Computed values

MoTe₂, free-standing 2D crystal, double layer, interlayer rotation 180°, Te–Te eclipsed across the interface / HSE06@PBE (remark: doubtful: the step to a band edge, which was taken from another method's bands, may not hold here) / ionization energy: 4.95 eV
MoSe₂, free-standing 2D crystal / PBE+SOC / ionization energy: 5.25 eV
PtSSe, free-standing 2D crystal, double layer, interlayer rotation 180°, Se–Se eclipsed across the interface / r²SCAN+rVV10 (remark: doubtful) / ionization energy: 6.33 eV
BiSbTe3, sheet / HSE06 (remark: doubtful) / ionization energy: 5.35 eV
InGaSe2, sheet, two layers, turned 180°, Se over Se / PBE0@PBE (remark: doubtful) / ionization energy: 6.57 eV
Bi₂SeTe₂, free-standing 2D crystal / PBE+D3(BJ) (remark: doubtful) / ionization energy: 5.82 eV
ZrS₂, free-standing 2D crystal / PBE+D3(BJ) / ionization energy: 6.40 eV
InTe, free-standing 2D crystal, 2L, θ = 180°, Te-over-hollow registry / HSE06 / ionization energy: 5.40 eV
WSSe, free-standing 2D crystal, parallel bilayer, Se-on-S stacking / r2SCAN (remark: doubtful) / ionization energy: 5.94 eV
HfSeTe, sheet, two layers, turned 180°, Te over Hf / vdW-DF2 (remark: doubtful) / ionization energy: 5.35 eV
HfSSe, free-standing 2D crystal, parallel-stacked bilayer, S on top of S / rSCAN (remark: doubtful) / ionization energy: 6.10 eV
SnSiCS, free-standing 2D crystal, parallel-stacked bilayer, Sn on top of Sn / LAK (remark: doubtful) / ionization energy: 3.33 eV